Formula; Space group; Case; Theory; Remark; Result
reaction Ti(N(CH3)2)4(g) + 4 SiH2I2(g) → TiSi2(s) + 2 SiI4(g) + 2 HN(CH3)2(g) + 2 CH3NCH2(g) + 4 H2(g); -; -; r²SCAN+rVV10//rev-vdW-DF2; this method missed its lab check, putting depositions too far uphill; "electronic reaction energy 2.60 eV; reaction free energy with each gas at 1 bar (200 °C) -0.38 eV; reaction free energy with each gas at 1 bar (300 °C) -0.94 eV; reaction free energy with each gas at 1 bar (400 °C) -1.51 eV"
Nb4N3; I4/mmm; Re migration by the interstitial mechanism; optB86b-vdW on r²SCAN geometries; "not checked against measurements; a lower path may be missing"; "migration barrier (within the (001) plane) 2.59 eV; migration barrier (in all three dimensions) 3.02 eV; solution energy at the highest saddle (against bulk Re) 9.68 eV"
interstitial H atom close to the interface of amorphous Al2O3 with single-layer MoS2; -; 0.4 Å deep on the ML MoS2 side of interface 2, +1 charge state bonded to 1 O, -1 charge state bonded to 1 Al; HSE06+D3(BJ); "one site in one model; not converged with the cell's size; its depth differs with its charge; this method missed its lab check; includes rebonding"; mass-weighted displacement ΔQ between the charge states (+1/-1) 13.2 amu^½ Å
C-doped GaAlAs2 (P-4m2, 1.4×10²¹ cm⁻³, 12.5% of Ga sites substituted); -; ordered alloy, periodic dopants in charge state q = 0, undoped lattice parameters from r2SCAN, w/o SOC; TASK on r²SCAN geometries; "not checked against measurements; its carriers are neither clearly free nor bound; the conduction band edge is ill-defined"; "shift on doping of the lowest level into which the conduction band edge splits (majority spin) -1.268 eV; spectral weight of the lowest level into which the conduction band edge splits (majority spin) 27 %; shift on doping of the second-lowest level into which the conduction band edge splits (majority spin) -0.131 eV; spectral weight of the second-lowest level into which the conduction band edge splits (majority spin) 45 %; shift on doping of the third-lowest level into which the conduction band edge splits (majority spin) 0.631 eV; spectral weight of the third-lowest level into which the conduction band edge splits (majority spin) 16 %"
hexagonal La2O3; P-3m1; Al on La's site next to interstitial O, charge +1, spin 1/2, about C1 symmetry, nucleus: Al with 4 O at 1.80 to 1.84 Å, part of the defect, 2.33 Å from the atom with the most spin; DD-PBE0 on HSE06 geometries; -; "quadrupole coupling eQVzz/h of ²⁷Al 8.71 MHz; net spin on the atom (in its Voronoi cell) -0.005 electrons"
Pt substituting for Ru in amorphous Ru50Zr50; -; mean across local environments, one per site; PBEsol on r²SCAN geometries; "not checked against measurements; a learned potential made the glass"; substitution energy (against bulk Pt and bulk Ru) -1.37 eV
gaseous SiH3(SH); -; name: (sulfanyl)silane; binary-encounter-Bethe (BEB) theory on G0W0 levels//ωB97X-D3(BJ); this method missed its lab check; peak total electron-impact ionization cross section 8.82 Å²
Si4O5N2 on Si(001); -; "Si atom (bonded to 1 H at 1.49 Å, 1 O at 1.63 Å and 2 Si at 2.32 to 2.36 Å; bonded to the added H; 1.1 Å into the Si from the interface) at a regular Si-Si bond with added 2 H (charge 0; 1.0 Å into the Si from the interface) in a stack"; r²SCAN ΔSCF on HSE06 geometries; "atoms' shifts narrowly missed their lab check; one small model of the interface; a bond of the stack has broken; the frozen core made Si's shifts 12% too large in test molecules"; core-level Si 2p binding-energy shift (relative to the mean line inside the Si without the defect) 1.05 eV
monoclinic hafnium oxide; -; complex formed by hafnium-site barium and hafnium-site tungsten, charge state 0; r²SCAN; -; "Bader charge of O (one atom 1.3 Å from the defect's centre) -1.19 e; Bader charge of O (one atom 1.5 Å from the defect's centre) -1.12 e; Bader charge of O (one atom 2.4 Å from the defect's centre) -1.18 e; Bader charge of O (one atom 2.6 Å from the defect's centre) -1.32 e; Bader charge of O (one atom 2.9 Å from the defect's centre) -1.27 e; Bader charge of O (one atom 3.0 Å from the defect's centre) -1.33 e"
Si-Si bond oxidation by H2O2 in water (silicon cluster model SiH2(SiH3)-SiH3); -; explicit solvation by 2 extra waters, 1 molar etchant, oxidation in more than one elementary step; LC-ωPBE-D3(BJ)/SMD//B3LYP-D4; "this method missed its lab check; the change with temperature is unreliable"; log10 of the Eyring rate per bond in s⁻¹ (80 °C, 1 mol/L of etchant) -7.8
an In vacancy near the interface of Al2O3 on In-terminated InP(001); -; 1.2 Å into the InP from interface 1, the upper cation-terminated (001) face of InP against Al2O3, at a site bonded to 2 O + 2 P, Fermi level at the VBM of InP, against tetragonal In; HISS; "one site in one model; the defect moves or rebonds away from this site; a hybrid's energy for a metal is a doubtful reference; not checked against measurements"; formation energy (charge 0) 2.73 eV
reaction Ni(CO)4* → Ni(CO)3* + CO* on Ni-terminated δ-Ni2Si(100) (axes b < a < c) precovered with 5.7 CH3 per nm²; -; surface cell area 1.05 nm²; rev-vdW-DF2; "this method missed its lab check on clean surfaces' barriers; the layer rearranges into a higher form than its reference, and a lower one may exist; it may split as it lands; the saddle is mainly another motion than the bond's breaking"; activation barrier from the adsorbed reactant 0.37 eV
MgO (magnesium oxide); Fm-3m, #225; complex formed by magnesium-site titanium and the hydrogen interstitial, charge 0, spin 1/2, about Cs symmetry, nucleus: Ti with 1 H at 1.62 Å and 6 O at 2.15 to 2.18 Å, part of the defect and with the most spin; HSE; -; "net spin on the atom (in its Voronoi cell) 0.893 electrons; net s spin on the atom (in its PAW sphere) 0.005 electrons; net p spin on the atom (in its PAW sphere) 0.007 electrons; net d spin on the atom (in its PAW sphere) 0.875 electrons"
otherwise H-covered Ge(001)-2×1; -; "reaction SiH2Cl2(g) → SiH2Cl* + Cl* (dissociative adsorption; SiH2Cl goes to the Ge atom and Cl to the Ga atom) at the two atoms of one dimer (bare Ge and bare Ga), 2.56 nm² cell"; HSE06-D3(BJ)//r²SCAN+rVV10; "not checked against measurements; its electronic state is in doubt"; reaction energy (from the separated reactants to the product) -1.27 eV
fivefold site of GaF3(01-12); -; reaction Ga* + CH3CN(g) → Ga(CH3CN)* at a top Ga atom (originally bonded to 5 F), 2.01 nm² surface cell; ωB97M-V//r²SCAN+rVV10; not checked against measurements; reaction energy of the ligand's uptake -1.83 eV
gaseous RuCl3; -; name: ruthenium trichloride; binary-encounter-Bethe (BEB) theory on G0W0 levels//ωB97X-D3(BJ); not checked against measurements; "peak total electron-impact ionization cross section 15.4 Å²; electron energy at the peak of the ionization cross section 72 eV"